* GaN (P63mc) with Sn on 1.39% of the N sites (6.1×10²⁰ cm⁻³), periodic array of neutral dopants, at the undoped r2SCAN lattice, no spin-orbit coupling: TASK on r2SCAN geometries (remark: not checked against measurements) computed mean energy of the majority-spin impurity band in the gap (above the valence band edge) 1.30 eV, computed bottom of the majority-spin impurity band in the gap (above the valence band edge) 1.24 eV, computed top of the majority-spin impurity band in the gap (above the valence band edge) 1.37 eV, filling of the majority-spin impurity band in the gap 100 %, share on Sn of the majority-spin impurity band in the gap 34 %, share on Sn's neighbors of the majority-spin impurity band in the gap 22 %
* Se-doped AlN (P63mc, 1.39% of N sites substituted, 6.7×10²⁰ cm⁻³), periodic array of neutral dopants, at the undoped r2SCAN lattice, site symmetry m, no spin-orbit coupling: r2SCAN (remark: not checked against measurements) computed mean energy of the majority-spin impurity band in the gap (above the valence band edge) 3.89 eV, computed bottom of the majority-spin impurity band in the gap (above the valence band edge) 3.79 eV, computed top of the majority-spin impurity band in the gap (above the valence band edge) 3.93 eV, filling of the majority-spin impurity band in the gap 100 %, share on Se of the majority-spin impurity band in the gap 0.0 %, share on Se's neighbors of the majority-spin impurity band in the gap 23 %
* heavily doped Ge (Fd-3m) with Se substituting for 0.781% of the host atoms (3.4×10²⁰ cm⁻³), periodic array of neutral dopants, at the undoped r2SCAN lattice, no spin-orbit coupling, conduction band edge taken at L: LAK on r2SCAN geometries (remark: not checked against measurements; its carriers are neither clearly free nor bound) computed mean energy of the majority-spin impurity band in the gap (above the valence band edge) 0.68 eV, computed bottom of the majority-spin impurity band in the gap (above the valence band edge) 0.18 eV, computed top of the majority-spin impurity band in the gap (above the valence band edge) 0.86 eV, filling of the majority-spin impurity band in the gap 95 %, share on Se of the majority-spin impurity band in the gap 12 %, share on Se's neighbors of the majority-spin impurity band in the gap 40 %
* SiGe (F-43m) at a substitutional Mn doping level of 7.3×10²⁰ cm⁻³ (Si-site dopant fraction x = 3.12%), ordered alloy, periodic array of neutral dopants, at the undoped r2SCAN lattice, no spin-orbit coupling: r2SCAN (remark: not checked against measurements; its carriers are neither clearly free nor bound; the valence band edge is ill-defined) computed mean energy of the majority-spin impurity band in the gap (above the valence band edge) 0.31 eV, computed bottom of the majority-spin impurity band in the gap (above the valence band edge) 0.09 eV, computed top of the majority-spin impurity band in the gap (above the valence band edge) 0.59 eV, filling of the majority-spin impurity band in the gap 4 %, share on Mn of the majority-spin impurity band in the gap 20 %, share on Mn's neighbors of the majority-spin impurity band in the gap 29 %
* SiGe (F-43m) with Mn on 6.25% of the Si sites (1.5×10²¹ cm⁻³), ordered alloy, periodic array of neutral dopants, at the undoped r2SCAN lattice, no spin-orbit coupling: TASK on r2SCAN geometries (remark: not checked against measurements; its carriers are neither clearly free nor bound; the valence band edge is ill-defined) computed mean energy of the majority-spin impurity band in the gap (above the valence band edge) 0.18 eV, computed bottom of the majority-spin impurity band in the gap (above the valence band edge) -0.20 eV, computed top of the majority-spin impurity band in the gap (above the valence band edge) 0.76 eV, filling of the majority-spin impurity band in the gap 10 %, share on Mn of the majority-spin impurity band in the gap 20 %, share on Mn's neighbors of the majority-spin impurity band in the gap 35 %
* 4H-SiC (P63mc) doped with oxygen to 1.3×10²¹ cm⁻³ (2.78% of the silicon sites), periodic array of neutral dopants, site beside 4 C (hexagonal), at the undoped r2SCAN lattice, site symmetry m, no spin-orbit coupling: r2SCAN (remark: not checked against measurements; another form is close in energy, and other methods may prefer it) computed mean energy of the majority-spin impurity band in the gap (above the valence band edge) 0.45 eV, computed bottom of the majority-spin impurity band in the gap (above the valence band edge) 0.27 eV, computed top of the majority-spin impurity band in the gap (above the valence band edge) 0.71 eV, filling of the majority-spin impurity band in the gap 100 %, share on O of the majority-spin impurity band in the gap 21 %, share on O's neighbors of the majority-spin impurity band in the gap 45 %
* P63mc AlN containing 1.3×10²¹ cm⁻³ of Pb_Al substitutional defects (2.78% of Al sites), periodic array of neutral dopants, at the undoped r2SCAN lattice, no spin-orbit coupling: TASK on r2SCAN geometries (remark: not checked against measurements) computed mean energy of the majority-spin impurity band in the gap (above the valence band edge) 2.82 eV, computed bottom of the majority-spin impurity band in the gap (above the valence band edge) 2.65 eV, computed top of the majority-spin impurity band in the gap (above the valence band edge) 2.91 eV, filling of the majority-spin impurity band in the gap 100 %, share on Pb of the majority-spin impurity band in the gap 35 %, share on Pb's neighbors of the majority-spin impurity band in the gap 54 %
* S-doped AlN (P63mc, 1.39% of N sites substituted, 6.7×10²⁰ cm⁻³), periodic array of neutral dopants, at the undoped r2SCAN lattice, site symmetry m, no spin-orbit coupling: LAK on r2SCAN geometries (remark: not checked against measurements) computed mean energy of the majority-spin impurity band in the gap (above the valence band edge) 4.09 eV, computed bottom of the majority-spin impurity band in the gap (above the valence band edge) 4.01 eV, computed top of the majority-spin impurity band in the gap (above the valence band edge) 4.12 eV, filling of the majority-spin impurity band in the gap 100 %, share on S of the majority-spin impurity band in the gap 0.0 %, share on S's neighbors of the majority-spin impurity band in the gap 22 %
* 3C-SiC (F-43m) with Tl on 3.12% of the Si sites (1.5×10²¹ cm⁻³), periodic array of neutral dopants, at the undoped r2SCAN lattice, no spin-orbit coupling: HSE06 on r2SCAN geometries (remark: not checked against measurements; its carriers are neither clearly free nor bound; the valence band edge is ill-defined) computed mean energy of the majority-spin impurity band in the gap (above the valence band edge) 0.08 eV, computed bottom of the majority-spin impurity band in the gap (above the valence band edge) -0.12 eV, computed top of the majority-spin impurity band in the gap (above the valence band edge) 0.19 eV, filling of the majority-spin impurity band in the gap 100 %, share on Tl of the majority-spin impurity band in the gap 12 %, share on Tl's neighbors of the majority-spin impurity band in the gap 29 %
* ZnTe (F-43m) with Ga on 3.12% of the Zn sites (5.6×10²⁰ cm⁻³), periodic array of neutral dopants, at the undoped r2SCAN+rVV10 lattice, no spin-orbit coupling: r2SCAN (remark: not checked against measurements; its carriers are neither clearly free nor bound) computed mean energy of the majority-spin impurity band in the gap (above the valence band edge) 1.58 eV, computed bottom of the majority-spin impurity band in the gap (above the valence band edge) 1.25 eV, computed top of the majority-spin impurity band in the gap (above the valence band edge) 1.66 eV, filling of the majority-spin impurity band in the gap 97 %, share on Ga of the majority-spin impurity band in the gap 30 %, share on Ga's neighbors of the majority-spin impurity band in the gap 49 %
* F-doped 2H-MoSe₂ (P63/mmc) with 1% of Se sites substituted (3.2×10²⁰ cm⁻³), bulk layered crystal, periodic array of neutral dopants, at the undoped r2SCAN+rVV10 lattice, site symmetry m, no spin-orbit coupling: TASK on r2SCAN+rVV10 geometries (remark: not checked against measurements; another form is close in energy, and other methods may prefer it) computed mean energy of the majority-spin impurity band in the gap (above the valence band edge) 0.40 eV, computed bottom of the majority-spin impurity band in the gap (above the valence band edge) 0.39 eV, computed top of the majority-spin impurity band in the gap (above the valence band edge) 0.40 eV, filling of the majority-spin impurity band in the gap 100 %, share on F of the majority-spin impurity band in the gap 5 %, share on F's neighbors of the majority-spin impurity band in the gap 63 %